Simulation summary

| Crystal | Symmetry | Case | Theory | Result |
|---|---|---|---|---|
| rhombohedral Zr4VC3N2 | R-3m, #166 | - | r2SCAN | electronic DOS in a window of about ±0.2 eV centered on the Fermi energy 0.243 states/eV per atom |
| Pt4In3Ga | I4/mmm | - | r2SCAN | electronic DOS in a window of about ±0.2 eV centered on the Fermi energy 0.365 states/eV per atom |
| tetragonal FePd6Sb (iron palladium antimonide) | P4/mmm, #123 | (001) plane strained biaxially by +3% | PBEsol | electronic DOS in a window of about ±0.2 eV centered on the Fermi energy 0.680 states/eV per atom; spin polarization near the Fermi level -35.57 %; highest spin magnetic moment among all atomic sites 3.433 μ_B; strain energy 14.59 meV atom⁻¹; mean in-plane stress σ∥ (positive = tensile) 4.730 GPa |
| WRuCo | P63/mmc | - | LAK | electronic DOS in a window of about ±0.2 eV centered on the Fermi energy 0.498 states/eV per atom |
| tetragonal SrAuO2 (strontium gold oxide) | P4/mmm, #123 | - | PBEsol | electronic DOS in a window of about ±0.2 eV centered on the Fermi energy 0.118 states/eV per atom; polycrystalline shear modulus in the Voigt-Reuss-Hill approximation 47.39 GPa; VRH Young's modulus 124.6 GPa; C11 288.0 GPa; C12 153.4 GPa; C13 32.55 GPa |
| BaZnSi | P63/mmc | -1.2% biaxial strain in the (10-10) plane | MVS | electronic DOS in a window of about ±0.2 eV centered on the Fermi energy 0.177 states/eV per atom |
| monoclinic CoPt5 intermetallic | C2/m, #12 | P = 16 GPa | LDA | electronic DOS in a window of about ±0.2 eV centered on the Fermi energy 1.371 states/eV per atom; spin polarization near the Fermi level -18.47 %; highest spin magnetic moment among all atomic sites 1.861 μ_B |
| orthorhombic Ag6Au2In intermetallic | Immm, #71 | - | r2SCAN | electronic DOS in a window of about ±0.2 eV centered on the Fermi energy 0.253 states/eV per atom |